Simulation summary

Task: estimate the PBEsol result for MgAu3 [I4/mmm].
Answer: bulk resistivity × MFP, basal plane 10.20 10⁻¹⁶ Ω m² and ρ × λ parallel to the c axis 8.474 10⁻¹⁶ Ω m²

Task: estimate the SG4 result for Mg4NbS3O2 [Cm, no. 8].
Answer: N(E) within ~0.4 eV of EF 0.419 states/eV per atom

Q: What does LDA give for ZrTa2CN2 [I4mm, no. 107]?
A: The N(E) within ~0.2 eV of EF is 0.301 states/eV per atom.

Q: What does PBEsol give for AgBSe2 [C2/m, no. 12]?
A: The calculated VBM–CBM gap is 0.0 eV.

Q: What does HSE12 give for Ir5Ni [P4/mmm, no. 123] ((110) biaxial strain, ε = +1%)?
A: The calculated VBM–CBM gap is 0.0 eV.

Q: What does PET-OMat-S (machine-learned potential) give for CrNiSe2 [P-31m] (remark: not the ground state)?
A: The elastic stiffness c44 is 28.79 GPa, the Hill-averaged Poisson ratio is 0.352, the polycrystalline P-wave velocity is 4.301 km s⁻¹, the aggregate shear-wave velocity VS is 2.054 km s⁻¹ and the elastic-constant Debye temperature TD is 267.8 K.

Q: What does PBEsol give for PdSb2 [Pnnm, no. 58] (-1.2% strain applied along the [010] axis)?
A: The N(E) within ~0.2 eV of EF is 0.376 states/eV per atom, the ΔE vs. the undeformed cell is 1.386 meV atom⁻¹ and the σ (uniaxial, tension positive) is -1.679 GPa.

Task: estimate the r2SCAN result for MgCd2ZnTe4 [P-42m, no. 111].
Answer: volumetric mass density 5.169 g/cm^3, mean nearest-neighbor separation 2.728 Å, unit-cell parameter a 6.430 Å, lattice constant c 6.409 Å and average of the 4 shortest interatomic distances from the Te site 2.783 Å

Q: What does PET-MAD-S 1.6 (machine-learned potential) give for LiSrZrAu [F-43m, no. 216] (remark: doubtful: the cell is unstable against strain in DFT)?
A: The elastic stiffness c11 is 90.48 GPa, the elastic stiffness c12 is 41.85 GPa and the elastic stiffness c44 is -13.68 GPa.

Q: What does PBEsol give for LaYO2 [R-3m, no. 166]?
A: The bulk modulus B0 is 102 GPa.

Task: estimate the PBEsol result for HfTiLi [P4/nmm, no. 129].
Answer: calculated VBM–CBM gap 0.0 eV

In the lab, unstrained SiO2 (amorphous, fused silica) shows a band gap of 9.0 eV (298 K).
Task: estimate the GLLB-SC result for SiO2 [I41/amd, no. 141] (at the lattice parameters of GeO2).
Answer: calculated VBM–CBM gap 7.0 eV

Task: estimate the HSE06 result for KRbAg2Se2 [P4mm, no. 99].
Answer: maximum zone-centre phonon frequency ω_max of the modelled cell 139.4 1/cm and mixing enthalpy with respect to P4/nmm KAgSe and P4/nmm RbAgSe 3.325 meV atom⁻¹

Q: What does rSCAN give for Hf2ZrCu [P4/mmm, no. 123]?
A: The atomic volume is 20 Å3/atom.

Task: estimate the r²SCAN+SOC result for NbMo2C2 [R-3m, no. 166].
Answer: N(E) within ~0.2 eV of EF 0.499 states/eV per atom

Q: What does r2SCAN give for CaAlSi [P4/nmm]?
A: The unit-cell parameter a is 4.152 Å, the lattice constant c is 7.294 Å, the volumetric mass density is 2.513 g/cm^3 and the mean nearest-neighbor separation is 2.757 Å.

Q: What does r²SCAN+D3(BJ) give for SnBr3 [C2/m, no. 12]?
A: The volumetric mass density is 3.738 g/cm^3, the mean nearest-neighbor separation is 2.467 Å, the unit-cell parameter a is 6.871 Å, the lattice parameter b is 11.91 Å, the lattice constant c is 8.101 Å and the ∠(a, c) of the conventional cell is 106.1 degrees.

Task: estimate the rVV10 result for MgGa2O4 [Cmcm, no. 63] (remark: doubtful: it includes the strain energy of another functional's geometry).
Answer: formation enthalpy -2.2 eV atom⁻¹

In the lab, ZrF4 (phase not stated) shows a refractive index of 1.59 (monoclinic).
Q: What does r2SCAN give for ZrF4 [Fdd2]?
A: The lowest zone-center optical phonon frequency (negative if imaginary) is 77.71 1/cm, the average high-frequency dielectric constant is 2.245 and the long-wavelength index of refraction (isotropic average) is 1.498.

Task: estimate the AM05 result for BeSiB [F-43m].
Answer: atomic volume 10 Å3/atom

Q: What does HISS give for Cu2GeTe3 [Imm2] (-1.5% uniaxial strain along [001])?
A: The N(E) within ~0.2 eV of EF is 0.034 states/eV per atom.

Q: What does HSE06+D3(BJ) give for La4TeSe3At4 [Cm, no. 8]?
A: The calculated VBM–CBM gap is 2.7 eV.

Task: estimate the PBEsol result for TiAuZnIn [F-43m, no. 216].
Answer: lowest zone-center optical phonon frequency (negative if imaginary) 98.28 1/cm

Q: What does r²SCAN+D3(BJ)-ATM give for Bi4TeSO12 [C222, no. 21]?
A: The me* is 0.64 m₀.

Task: estimate the LDA result for CdZn2Se3 [Imm2, no. 44] (pressurized to 2 GPa).
Answer: atomic volume 23 Å3/atom

Q: What does AK13 give for Mg2GeSiP4 [I-4]?
A: The average high-frequency dielectric constant is 6.691 and the long-wavelength index of refraction (isotropic average) is 2.587.

Task: estimate the SCAN+rVV10 result for K2CaCdSb2 [P-4m2, no. 115] (remark: doubtful).
Answer: directional harmonic mean hole mass ⟨1/mh*⟩⁻¹ 0.321 m₀

Q: What does PET-OMat-S (machine-learned potential) give for Ta6CN5 [R32]?
A: The bulk modulus B0 is 334 GPa.

Task: estimate the LDA (VWN) result for SnBiO2Cl [I4mm, no. 107].
Answer: me* 0.29 m₀

Q: What does HSE06 give for CoAu2CuSn2 [Immm, no. 71] (-1.5% strain applied along the [100] axis) (remark: not the ground state; doubtful)?
A: The ΔE vs. the undeformed cell is 1.080 meV atom⁻¹ and the σ (uniaxial, tension positive) is -1.149 GPa.

Task: estimate the PBEsol result for W2N [P63/mmc] (+0.8% biaxial strain in the (0001) plane).
Answer: N(E) within ~0.2 eV of EF 0.656 states/eV per atom, ΔE vs. the undeformed cell 3.545 meV atom⁻¹ and average in-plane stress (tensile positive) 5.791 GPa

Q: What does DD-r²SCANH give for BaSrBi2S5 [Cm, no. 8] (sheared by +1.2% between the [100] and [010] axes)?
A: The calculated VBM–CBM gap is 2.2 eV.